formula  symmetry  system  method  average outward displacement of the defect's nearest neighbors [Å]  maximum atomic displacement in the host lattice [Å]
Mg3ZrCu4  R-3m, rhombohedral  point defect V_Mg^{×} (8-fold site), simulation box of 32 atoms  r2SCAN  -0.083  0.158
ordered Sn0.25Ge0.75  R3m, rhombohedral  point defect Sn_Ge^{×} (site 6 of 6), simulation box of 32 atoms  r2SCAN  0.111  0.167
V3Mo4  R-3, rhombohedral  point defect Mo_V^{×}, simulation box of 28 atoms  r2SCAN  0.015  0.017
Ga6N2P3As  P3m1, trigonal  point defect V_N^{×} (site 1 of 2), simulation box of 36 atoms  r2SCAN  0.071  0.491
MnFe2Al  F-43m, cubic  point defect V_Al^{×}, simulation box of 32 atoms  r2SCAN  -0.360  0.812
TiNb2Mo4Al  R-3m  neutral Al-on-Mo antisite (14-fold site), 32-atom cell  r2SCAN  0.015  0.038
La2Pt3Zn4In  P-4m2, tetragonal  point defect In_Zn^{×} (site 2 of 3), simulation box of 30 atoms  r2SCAN  0.062  0.107
MoCo2Ni  I4/mmm, tetragonal  point defect V_Mo^{×}, simulation box of 32 atoms  r2SCAN  -0.074  0.103